First-principles data

InBN2 in R3m by revPBE (remark: doubtful: it includes the strain energy of another functional's geometry) -> formation energy from the elements 0.33 eV per atom